DFT results

RPBE//rev-vdW-DF2 run on (10-11) tantalum disilicide surface (P6422), outer planes as cut: TaSi/Si/Si/Si at depths of 0.0/0.5/1.1/1.2 Å (remark: not checked against measurements) finished: surface energy per unit area (at mid-range chemical potentials) = 2.07 J/m^2
detailed balance with unit sticking on optB88-vdW//rev-vdW-DF2 run on CH3NC(CH3)NCH2 adsorbed on Sc/Si-terminated ScSi(010) (axes c < a < b) (remark: the same calculation in rev-vdW-DF2 missed its lab check on binding energies; the program warned about an electronic state) finished: log₁₀ of the desorption rate coefficient in s⁻¹ at 200 °C = -17.5, log₁₀ of the desorption rate coefficient in s⁻¹ at 300 °C = -11.2, log₁₀ of the desorption rate coefficient in s⁻¹ at 400 °C = -6.8
r²SCAN run on an extra In atom in organosilicate glass (SiCOH) with one methyl group to each Si, charge +2, Fermi level at mid-gap, mean over cells' lowest sites (remark: not checked against measurements; the glass is a bond-switching model) finished: incorporation energy with respect to bulk In = 4.88 eV, solution energy relative to a free In atom = 2.48 eV
r²SCAN ΔSCF on r²SCAN+rVV10 geometries run on bare NiAl(110), surface Al atom (bonded to 6 Ni and 4 Al, and to C of the adsorbate; level with the adsorbate-free surface's top heavy atom; one of 2 alike) beside reacted CF2 (split into CF (on Al and Ni) and F (on Al)), coverage 1.08 per nm² (remark: its lab check passed, but had no case like this; other products may be lower) finished: aluminum 2p3/2 core-electron binding energy shift (ΔCEBE) from the same level in the substrate = 0.04 eV, initial-state contribution to the Al 2p3/2 core-level shift relative to the substrate peak = 0.23 eV, final-state (screening) contribution to the Al 2p3/2 binding energy shift from the substrate line = -0.19 eV